formula  system  method  remark  result
SiO$_{2}$(101) (α-cristobalite, 4.9 single silanols/nm²)  reaction O-BCl(OH)* + H2O → O-B(OH)2* + HCl (co-reactant's ligand exchange; following O-H* + BCl3 → O-BCl2* + HCl and then O-BCl2* + H2O → O-BCl(OH)* + HCl; the grafted B is bonded to one O of the surface), slab area 1.63 nm² per cell  RPBE//r2SCAN+rVV10  not checked against measurements  energy of adsorption of the unreacted species (exothermic taken as negative) -0.38 eV; energy of reaction ΔE$_{r}$ (reactants and products both separated) -0.37 eV; reaction energy from isolated reactants to adsorbed products (before desorption) -0.47 eV; E$_{des}$ of the gas-phase product 0.10 eV
otherwise Cl-covered Ge(001) with a (2×1) reconstruction  reaction SiHCl3(g) → SiCl3* + H* (dissociative adsorption) at the two atoms of one dimer (bare Ge and bare Ge), periodic surface cell, 2.56 nm²  RPBE//r2SCAN+rVV10  not checked against measurements  precursor-state adsorption energy before reaction (negative = bound) 0.12 eV; E(product) − E(separated reactants) -0.20 eV
(2×1) Si(100) with one chlorine atom chemisorbed on each atom of the surface dimers  etch step (*Si)2(*SiCl)SiCl + HCl(g) → (*Si)(*SiCl)SiCl2 + *SiH (HCl breaking the Si-Si back bond; doped with As; As in place of a subsurface Si, two bonds from the site), supercell cross-section 1.18 nm²  rev-vdW-DF2//r2SCAN+rVV10  not checked against measurements; a state is metallic, and so sensitive to the k-mesh  adsorption energy of the pre-reaction complex (negative if exothermic) -0.14 eV; reaction energy from separated reactants to product at the most favorable site found 0.15 eV
β-phase Si$_{3}$N$_{4}$ (0001) surface functionalized with fluorine at 6.0 atoms/nm² and NH at 6.0 groups/nm²  etch step (*N)2(*NH)SiF + HCl(g) → (*N)(*NH)SiClF + *NH (HCl breaking the Si-N back bond (to *N)), supercell cross-section 1.50 nm²  HSE06-D3(BJ)//r2SCAN+rVV10 with a ωB97M-V cluster correction  not checked against measurements  adsorption energy of the pre-reaction complex (negative if exothermic) -0.25 eV; energy change on forming the product from the separated reactants 1.39 eV
hydroxylated (0001) surface of α-Al$_{2}$O$_{3}$ with a bridging OH density of 15.3 nm⁻²  reaction O-Co(C5H5)* + H2O → O-Co(OH)* + CpH (co-reactant's ligand exchange; following O-H* + CoCp2 → O-Co(C5H5)* + CpH; the grafted Co is bonded to one O and two OH of the surface), periodic surface cell, 1.37 nm²  rev-vdW-DF2//r2SCAN+rVV10  not checked against measurements; the reference surface isn't in its lowest form; the reference surface relaxed to a lower form; the surface rearranged as it relaxed  precursor-state adsorption energy before reaction (negative = bound) -0.64 eV; E$_{rxn}$ (separated products vs. separated reactants) 0.79 eV; reaction energy from separated reactants to adsorbed products, before desorption 0.23 eV; desorption energy of the gas-phase product 0.57 eV